Simulation summary

Task: estimate the LDA result for a neutral Mo vacancy (site 2 of 2) in Mo3S8Ti (P-6m2, No. 187) (36-atom cell, μi = μi(pure element)) (remark: doubtful: it includes the strain energy of another functional's geometry).
Answer: formation energy E_f 7.13 eV

Task: estimate the r2SCAN+D3(BJ) result for a freestanding sheet of ordered In0.25Ga0.75Se (Cm, No. 8) (layer count 2).
Answer: mean NN distance 2.474 angstrom, thickness excluding van der Waals radii 13.21 angstrom and mean layer spacing 8.180 angstrom

Q: What does GGA-PBE give for Cd4Hg2S5Te (P1)?
A: The unit cell dimension a is 4.292 angstrom, the unit cell dimension b is 7.001 angstrom and the c-axis lattice parameter is 11.37 angstrom.

Q: What does LDA give for YBiI6 (R3)?
A: The bulk modulus K is 13 GPa.

Q: What does GGA-PBEsol give for Rh3Si2 (P-3m1, No. 164)?
A: The electronic density of states near the Fermi level (within about 0.2 eV) is 0.244 states/eV per atom.

Q: What does GGA-PBEsol give for the (100) surface of Ag2CuAl (I-4m2) (3.8 Å film)?
A: The work function φ is 4.43 eV.

Q: What does GGA-PBE give for the (100) surface plane of Rb2S3 (Cmc2_1, No. 36) (11.3 Å thick layer)?
A: The mean NN distance is 2.575 angstrom, the separation of the film's two opposite outermost atomic planes is 10.71 angstrom and the minimum interatomic distance is 2.081 angstrom.

Q: What does PET-OMat-S (machine-learned potential) give for Sn substituting for Hf in HfZrTiN3 (P3m1) (1 in 4)?
A: The ΔE_sub is 6.37 eV.

Q: What does revPBE give for a freestanding sheet of ClCrI2?
A: The largest local spin magnetic moment μ_spin is 3.342 μB.

Task: estimate the PET-OMat-S (machine-learned potential) result for ordered Ga0.5In0.5As0.5Sb0.5 (R3m, No. 160).
Answer: atomic volume 30.2 A^3/atom

Task: estimate the WC result for BaO6Sb2 (P-31m, No. 162).
Answer: calculated bandgap energy 2.83 eV

Q: What does GGA-PBE give for AlGa3In2N6 (Cm, No. 8)?
A: The crystal density is 5.894 g/cm^3, the mean NN distance is 1.981 angstrom, the unit cell dimension a is 12.20 angstrom, the unit cell dimension b is 3.311 angstrom, the c-axis lattice parameter is 7.946 angstrom and the β angle of the conventional unit cell is 105.1 degrees.

Task: estimate the rSCAN result for AlNb (P-6m2, No. 187) (remark: doubtful: it includes the strain energy of another functional's geometry).
Answer: formation energy per atom -0.22 eV per atom

Q: What does GGA-PBEsol give for Ge2HfN4O2Si (P1, No. 1) (remark: doubtful: it includes the strain energy of another functional's geometry)?
A: The formation energy per atom is -1.23 eV per atom.

Q: What does PBE+D3(BJ) give for a freestanding sheet of Pt3Se8V (P-3m1, No. 164) (1L nanosheet)?
A: The work function φ is 5.26 eV.

Q: What does GGA-PBEsol give for the (0001) surface plane of O2Sn (P3_221, No. 154) (6.3 Å thick layer)?
A: The electron affinity is 6.37 eV.
Experiment gives O2Sn (P42/mnm) an electron affinity of 5 eV.

Task: estimate the GGA-PBEsol result for the (110) surface of SnSiGe2 (I-42d) (6.3 Å film, hydrogen-capped).
Answer: calculated minimum vertical band gap 1.372 eV

Q: What does LDA give for the neutral B interstitial in CsMnSb (P4/nmm, No. 129) (24-atom cell, μi = μi(pure element)) (remark: doubtful: it includes the strain energy of another functional's geometry)?
A: The formation energy E_f is 1.48 eV.

Task: estimate the GGA-PBEsol result for Sn substituting for In in AsIn (R-3m, No. 166) (12.5% Sn doping, +0.8% biaxial strain in the (111) plane).
Answer: electronic density of states near the Fermi level (within about 0.4 eV) 0.456 states/eV per atom

Q: What does GGA-PBEsol give for the (001) surface plane of C5Ta3V2 (Immm, No. 71) (15.3 Å thick layer)?
A: The surface energy σ is 3.83 J/m^2.

Task: estimate the PET-OMat-S (machine-learned potential) result for the neutral Ne interstitial in half-Heusler NiSbY (24-atom cell, μi = μi(pure element)).
Answer: formation energy E_f 1.49 eV

Q: What does GGA-PBE give for a slab cut parallel to the (100) plane of Al2O3 (approx. thickness 12 Å, In instead of the outermost Al)?
A: The IP is 6.54 eV.

Q: What does PET-OMAD-S (machine-learned potential) give for ordered Ge1.5SnSi0.5N4 (R-3m, No. 166)?
A: The formation energy per atom is -0.22 eV per atom.

Task: estimate the r²SCAN result for Sb substituting for Si in LiRh2Si2 (P4/mbm, No. 127) (substitution level 1/12).
Answer: ΔE_sub 2.00 eV

Q: What does GGA-PBEsol give for Fe substituting for Ir in AuIrSn2Zr2 (R3m, No. 160) (substitution level 1/4)?
A: The ΔE_sub is 1.70 eV.

Q: What does PBE+D3(BJ) give for Bi substituting for Te in Sb2Se2Te (R3m, No. 160) (substitution level 1/7)?
A: The ΔE_sub is 0.61 eV.

Task: estimate the LDA result for the (010) surface plane of BiGa2In2P3 (Cm, No. 8) (6.1 Å thick layer).
Answer: IP 5.01 eV

Task: estimate the Stillinger-Weber (force field) result for Zn6Se3Te2S (P1).
Answer: bulk modulus K 82 GPa

Q: What does GGA-PBEsol give for ordered Zr0.5Ti0.5Si2 (F222, No. 22)?
A: The unit cell dimension a is 4.925 angstrom, the unit cell dimension b is 8.423 angstrom and the c-axis lattice parameter is 8.731 angstrom.

Q: What does GGA-PBEsol give for the (11-20) surface plane of BaGaPtZn (R3m, No. 160) (6.6 Å thick layer)?
A: The surface energy σ is 0.81 J/m^2.

Task: estimate the GGA-PBE result for the (10-10) surface plane of CoTe (P6_3/mmc, No. 194) (13.3 Å thick layer).
Answer: electronic density of states near the Fermi level (within about 0.2 eV) 0.800 states/eV per atom

Task: estimate the MACE-MPA-0 (machine-learned potential) result for KAgLi2Ta2Nb2O12 (R3).
Answer: atomic volume 12.5 A^3/atom